compound & space group & system & method & remark & result \\
\hline
rhombohedral GaAl$_2$BP$_4$ & R3m, rhombohedral & biaxial ε$_∥$ = -1.2%, (0001) plane & PET-OMat-S (machine-learned potential) & - & E(ε) − E(0) 3.151 meV atom⁻¹; avg. in-plane stress (+ = tension) -2.305 GPa \\
tetragonal CaPtSiGe$_2$ & I4mm, tetragonal & biaxial ε$_∥$ = +1.2%, (110) plane & PET-OMat-S (machine-learned potential) & - & E(ε) − E(0) 2.113 meV atom⁻¹; avg. in-plane stress (+ = tension) 1.331 GPa \\
tetragonal AlAsO$_4$ & I$\bar{4}$, tetragonal & (001)-plane biaxial strain: +3%, cell clamped out of plane & r2SCAN & - & E(ε) − E(0) 2.935 meV atom⁻¹; avg. in-plane stress (+ = tension) 1.273 GPa \\
chalcopyrite AgInTe$_2$ & - & [110] axis strained uniaxially by +2.25% & PBEsol & - & E(ε) − E(0) 2.056 meV atom⁻¹; stress along the uniaxial loading direction (positive for tension) 0.891 GPa \\
rhombohedral FrLuSe$_2$ & R$\bar{3}$m, rhombohedral & biaxial ε$_∥$ = +0.8%, (10$\bar{1}$0) plane & SCAN+rVV10 & - & E(ε) − E(0) 0.923 meV atom⁻¹; avg. in-plane stress (+ = tension) 0.608 GPa \\
tetragonal MgCdTe$_2$ & P$\bar{4}$m2, tetragonal & biaxial ε$_∥$ = +2.4%, (001) plane & LAK & - & E(ε) − E(0) 4.526 meV atom⁻¹; avg. in-plane stress (+ = tension) 0.882 GPa \\
tetragonal Rb$_2$HgGeSe$_4$ & I$\bar{4}$2m, tetragonal & biaxial ε$_∥$ = -1%, (100) plane & PBEsol & - & E(ε) − E(0) 1.003 meV atom⁻¹; avg. in-plane stress (+ = tension) -0.563 GPa \\
orthorhombic SnSiO$_4$ & Cmmm, orthorhombic & applied [001]–[010] shear of +4.5% & r2SCAN-L & - & E(ε) − E(0) 5.024 meV atom⁻¹; shear stress τ 3.598 GPa \\
PtS2 & R-3m & -3.6% biaxial strain in the (0001) plane, other dimensions held & GFN1-xTB (tight binding) & doubtful: it relaxed to a cell whose proportions differ from the given one's by over 8% & E(ε) − E(0) 23.89 meV atom⁻¹; avg. in-plane stress (+ = tension) -6.426 GPa \\
monoclinic InAl$_3$P$_2$Sb$_2$ & Cm, monoclinic & applied [010]–[001] shear of +2.25% & PBEsol & - & E(ε) − E(0) 1.277 meV atom⁻¹; shear stress τ 0.709 GPa \\
rutile SnO$_2$ & P4$_2$/mnm, tetragonal & [100] axis strained uniaxially by +2.4% & r2SCAN & - & E(ε) − E(0) 2.786 meV atom⁻¹; stress along the uniaxial loading direction (positive for tension) 3.129 GPa \\
WZ InP & - & biaxial ε$_∥$ = -3%, (10$\bar{1}$0) plane & r2SCAN & - & E(ε) − E(0) 19.63 meV atom⁻¹; avg. in-plane stress (+ = tension) -4.144 GPa \\
tetragonal Si$_5$C & I$\bar{4}$m2, tetragonal & (001)-plane biaxial strain: +2.25%, cell clamped out of plane & MEAM (force field) & - & E(ε) − E(0) 12.92 meV atom⁻¹; avg. in-plane stress (+ = tension) 5.270 GPa \\
orthorhombic Cu$_2$CdSiSe$_4$ & Pmn2$_1$, orthorhombic & applied [100]–[001] shear of +6.75% & PBEsol & - & E(ε) − E(0) 6.849 meV atom⁻¹; shear stress τ 1.472 GPa \\
hexagonal RbIn$_2$TlSe$_4$ & P$\bar{6}$m2, hexagonal & biaxial ε$_∥$ = -1%, (10$\bar{1}$0) plane & SevenNet-0 (machine-learned potential) & - & E(ε) − E(0) 0.844 meV atom⁻¹; avg. in-plane stress (+ = tension) -0.470 GPa \\
rhombohedral SiP & R$\bar{3}$m, rhombohedral & biaxial ε$_∥$ = -1%, (0001) plane & rev-vdW-DF2 & - & E(ε) − E(0) 2.543 meV atom⁻¹; avg. in-plane stress (+ = tension) -2.011 GPa \\
orthorhombic Ga$_2$BP$_3$ & Cmc2$_1$, orthorhombic & [010] axis strained uniaxially by +1.5% & MS0 & - & E(ε) − E(0) 2.610 meV atom⁻¹; stress along the uniaxial loading direction (positive for tension) 3.024 GPa \\
InGaS2Se & Cm & +1.5% biaxial strain in the (001) plane & MACE-MPA-0 (machine-learned potential) & - & E(ε) − E(0) 1.958 meV atom⁻¹; avg. in-plane stress (+ = tension) 0.784 GPa \\
tetragonal MgWRh$_2$ & P4/mmm, tetragonal & biaxial ε$_∥$ = +1.5%, (100) plane & r2SCAN+SOC & doubtful & E(ε) − E(0) 6.274 meV atom⁻¹ \\
Th2N2Se & P-3m1 & -1% uniaxial strain along [1-100] & LAK & - & E(ε) − E(0) 0.952 meV atom⁻¹; stress along the uniaxial loading direction (positive for tension) -1.401 GPa \\
trigonal In$_3$Al$_3$Sb$_2$As$_4$ & P3m1, trigonal & biaxial ε$_∥$ = -3%, (11$\bar{2}$0) plane & PBEsol & - & E(ε) − E(0) 17.66 meV atom⁻¹; avg. in-plane stress (+ = tension) -3.456 GPa \\
monoclinic Mo$_3$S$_3$Se$_2$Te & Cm, monoclinic & biaxial ε$_∥$ = +1.5%, (001) plane & rVV10 & - & E(ε) − E(0) 5.703 meV atom⁻¹; avg. in-plane stress (+ = tension) 2.871 GPa \\
hexagonal Mg$_2$LaHgP$_3$ & P6$_3$/mmc, hexagonal & [11$\bar{2}$0] axis strained uniaxially by -1.2% & LDA & - & E(ε) − E(0) 0.724 meV atom⁻¹; stress along the uniaxial loading direction (positive for tension) -1.066 GPa \\
rutile GeO$_2$ & - & applied [001]–[110] shear of +3% & SOGGA11 & - & E(ε) − E(0) 3.837 meV atom⁻¹; shear stress τ 4.285 GPa \\
trigonal Sn$_3$Ge$_4$C & P3m1, trigonal & [0001] axis strained uniaxially by +2% & HSE03 & - & E(ε) − E(0) 4.235 meV atom⁻¹; stress along the uniaxial loading direction (positive for tension) 2.781 GPa \\
half-Heusler HfPdSn & - & biaxial ε$_∥$ = +1.2%, (111) plane & PET-OMat-S (machine-learned potential) & - & E(ε) − E(0) 4.157 meV atom⁻¹; avg. in-plane stress (+ = tension) 2.552 GPa \\
trigonal AgSnGaF$_6$ & P3, trigonal & biaxial ε$_∥$ = -3%, (0001) plane & PBEsol & - & E(ε) − E(0) 7.568 meV atom⁻¹; avg. in-plane stress (+ = tension) -3.024 GPa \\
MgCd2S3 & P-3m1 & -0.5% biaxial strain in the (0001) plane & r2SCAN & - & E(ε) − E(0) 0.573 meV atom⁻¹; avg. in-plane stress (+ = tension) -0.762 GPa \\
orthorhombic Ga$_3$AlP$_2$Sb$_2$ & Cmm2, orthorhombic & uniaxial strain ∥ [001]: +4.5%, transverse dimensions constant & r2SCAN & - & E(ε) − E(0) 16.41 meV atom⁻¹; stress along the uniaxial loading direction (positive for tension) 4.696 GPa \\
monoclinic CuNiGe$_3$O$_8$ & Cm, monoclinic & biaxial ε$_∥$ = -1.5%, (100) plane & PET-OMat-S (machine-learned potential) & - & E(ε) − E(0) 5.772 meV atom⁻¹; avg. in-plane stress (+ = tension) -5.865 GPa \\
tetragonal GaAl$_4$N$_5$ & I4/m, tetragonal & [001] axis strained uniaxially by +0.5% & r2SCAN & - & E(ε) − E(0) 0.192 meV atom⁻¹; stress along the uniaxial loading direction (positive for tension) 1.663 GPa \\
orthorhombic PdF$_4$ & Fdd2, orthorhombic & biaxial ε$_∥$ = +0.8%, (001) plane & MACE-MPA-0+D3(BJ) (machine-learned potential) & - & E(ε) − E(0) 0.420 meV atom⁻¹; avg. in-plane stress (+ = tension) 0.615 GPa \\